DFT results

Within r2SCAN, La2Pd5Cu2Ag (P4/mbm) is found to have a mean Bader charge (La) of 1.54 e, a mean Bader charge (Pd) of -0.55 e, a mean Bader charge (Cu) of -0.10 e and a mean Bader charge (Ag) of -0.13 e. Within r2SCAN, EuRu2Si2 (I4/mmm) (remark: metallic, and in good metals electrons carry most of the heat) is found to have a bulk over shear modulus of 1.48, a longitudinal sound speed of 5.23 km/s, a transverse sound speed of 3.12 km/s, a mean sound speed of 3.45 km/s, a Debye temperature of 396 K and a minimum lattice thermal conductivity of 0.95 W/(m K). Within r2SCAN, Gd4RhIn (F-43m) is found to have a nearest neighbours (Gd–Rh) of 2.84 Å, a nearest neighbours (In–In) of 3.19 Å and a nearest neighbours (Gd–In) of 3.28 Å. copper(I) phosphide (P-3m1) was studied in r2SCAN, where its mean Bader charge (Cu) equals 0.24 e and its mean Bader charge (P) equals -0.72 e. Ta5Ga2Ge (I4/mcm) was studied in r2SCAN, where its shear modulus equals 120 GPa, its Young's modulus equals 302 GPa, its Poisson ratio equals 0.26, its density equals 14 g/cm³, its hydrostatic bulk modulus equals 206 GPa and its universal anisotropy index equals 0.08. Within r2SCAN+rVV10, SrAgBi (P6_3/mmc) is found to have a sunlight absorbed by an opaque piece of 54 %, a daylight through a 10 nm film of 14 %, a width of hyperbolic range of 0.00 eV and a mean interband ε2 from 800 to 2500 nm of 6.4. CaCr2O(PO4)2 (Pnma) was studied in r2SCAN+U, where its formation energy equals -2.71 eV/atom. Within r2SCAN, Ba3Y2OsO9 (P-3m1) is found to have a states at the Fermi level of 0.38 per eV per atom. Ti3Cu4Si6 (I4/mmm) was studied in r2SCAN, where its reflectance (450 nm) equals 51 %, its reflectance (550 nm) equals 54 %, its reflectance (633 nm) equals 54 % and its reflectance (650 nm) equals 54 %. Within r2SCAN, MnFeZn2 (I4/mmm) is found to have an elastic constant (C11) of 166 GPa, an elastic constant (C12) of 106 GPa, an elastic constant (C13) of 88.3 GPa, an elastic constant (C33) of 150 GPa, an elastic constant (C44) of 97.9 GPa and an elastic constant (C66) of 93.2 GPa. V3MoAl (P-1) was studied in r2SCAN, where its resistivity times mean free path along worst axis equals 25.1 ×10⁻¹⁶ Ω m². Within r2SCAN, Y6Mg23Au (Fm-3m) is found to have a mean Bader charge (Y) of 1.40 e, a mean Bader charge (Mg) of -0.26 e and a mean Bader charge (Au) of -2.55 e. Within r2SCAN+rVV10, C10H12FNO3 (P21) is found to have an electron mass (along b) of 1.3 m_e and an electron mass (along a) of 2.0 m_e. MgIrIn2 (Cmcm) was studied in r2SCAN, where its bulk modulus equals 93 GPa. Within r2SCAN+rVV10, Cd5TeS4 (R3m) is found to have a gap slope with pressure of 12.2 meV/GPa, a calculated gap slope with log volume of -0.70 eV, a calculated least direct gap slope with log volume of -0.70 eV and a hydrostatic bulk modulus of 57.3 GPa. Within r2SCAN+rVV10, Ca4Pt (Cmce) is found to have a reflectance (450 nm) of 61 %, a reflectance (550 nm) of 66 %, a reflectance (633 nm) of 69 % and a reflectance (650 nm) of 69 %. Within r2SCAN, Ti2MnRu (Fm-3m) is found to have a nearest neighbours (Ti–Mn) of 2.63 Å and a nearest neighbours (Ti–Ru) of 2.63 Å. Within r2SCAN, Pd6AuZn2 (Fmmm) (remark: metallic, and in good metals electrons carry most of the heat) is found to have a bulk over shear modulus of 3.75, a longitudinal sound speed of 4.35 km/s, a transverse sound speed of 1.93 km/s, a mean sound speed of 2.18 km/s, a Debye temperature of 264 K and a minimum lattice thermal conductivity of 0.76 W/(m K). NaTl2IrCl6 (Fm-3m) was studied in r2SCAN+rVV10, where its field gradient Vzz (Na) equals 0.00 ×10²¹ V/m², its field gradient Vzz (Tl) equals 0.00 ×10²¹ V/m², its field gradient Vzz (Ir) equals 0.00 ×10²¹ V/m², its field gradient Vzz (Cl) equals 18.4 ×10²¹ V/m², its field gradient's asymmetry (Cl) equals 0.00 and its quadrupole coupling size (Cl) equals 36.3 MHz. Within r2SCAN, Mg5AuZn2 (I4/mcm) is found to have a colour CIELAB (L*) of 94, a colour CIELAB (a*) of 0.00, a colour CIELAB (b*) of 2 and a colour CIELAB (C*) of 2. Within r2SCAN+rVV10, ordered Cs0.75K0.25Te (Immm) is found to have an electron mass (along b) of 0.14 m_e and an electron mass (along a) of 2.2 m_e. C8H10O8P2U (P21/c) was studied in r2SCAN+rVV10, where its bulk over shear modulus equals 1.45, its longitudinal sound speed equals 3.70 km/s, its transverse sound speed equals 2.22 km/s, its mean sound speed equals 2.45 km/s, its Debye temperature equals 332 K and its minimum lattice thermal conductivity equals 0.93 W/(m K). Within r2SCAN, YPd3Pt2 (R-3m) is found to have a nearest neighbours (Pd–Pd) of 2.78 Å, a nearest neighbours (Pt–Pt) of 2.83 Å and a nearest neighbours (Y–Pd) of 2.83 Å. ScCo2SiC (Cmcm) was studied in r2SCAN, where its electrons per atom (filled shells, Sc 3d) equals 1.9, its band centre from the Fermi level (filled shells, Sc 3d) equals -3.04 eV, its electrons per atom (filled shells, Co 3d) equals 7.9, its band centre from the Fermi level (filled shells, Co 3d) equals -2.56 eV, its electrons per atom (filled shells, Si 3p) equals 3.0 and its band centre from the Fermi level (filled shells, Si 3p) equals -4.13 eV.